Simulation summary

We ran r2SCAN meta-GGA on orthorhombic potassium gadolinium copper sulfide (KGd<sub>2</sub>CuS<sub>4</sub>) [Cmcm, orthorhombic] (at 300 K) and found that its frequency below which phonons contribute 50% of κ<sub>L</sub> is 47 cm-1 and its frequency below which phonons contribute 90% of κ<sub>L</sub> is 91 cm-1.

We ran r²SCAN+rVV10 on HfGeTe [P4/nmm] and found that its ΔH<sub>f</sub> is -0.78 eV per atom.